Li3MnFeO6 (space group C2) / r2SCAN+U / magnetic moment per atom 0.0 μB/atom
AgCuPd₂F₈ (space group P1̄) / r2SCAN / magnetic moment per atom 0.2 μB/atom
CoFe2Se4 (space group C2/m) / r2SCAN / magnetic moment per atom 0.0 μB/atom
Ba₂MgFe₂B₂P₄O₁₈ (space group P1̄) / r2SCAN+U / magnetic moment per atom 0.0 μB/atom
Nb₂NiGe (space group P2₁/m) / r2SCAN / magnetic moment per atom 0.1 μB/atom
La2ScTiS6 (space group P21/c) / r2SCAN / magnetic moment per atom 0.0 μB/atom
La₇Pt₂In₂ (space group Imm2) / r2SCAN / magnetic moment per atom 0.0 μB/atom
Cr₂RuRh (space group Pmmn) / r2SCAN / magnetic moment per atom 0.0 μB/atom
CsBaNpO₄ (space group I4mm) / r2SCAN+U / magnetic moment per atom 0.3 μB/atom
Rb₂NaVBr₆ (space group Fm3̄m) / r2SCAN+U+rVV10 / magnetic moment per atom 0.2 μB/atom
CaBi₂RuO₈ (space group P2/m) / r2SCAN / magnetic moment per atom 0.0 μB/atom
Ba₇InSb₂O₂ (space group I4/mmm) / r2SCAN+rVV10 / magnetic moment per atom 0.0 μB/atom
MnTiSe₄ (space group C2/m) / r2SCAN+rVV10 / magnetic moment per atom 0.5 μB/atom
Tl₃MnHf₂Se₆ (space group C2/m) / r2SCAN+rVV10 / magnetic moment per atom 0.4 μB/atom
BaLaMnSnO6 (space group Cm) / r2SCAN+U / magnetic moment per atom 0.4 μB/atom
CrMn₂ (space group P3̄m1) / r2SCAN / magnetic moment per atom 0.0 μB/atom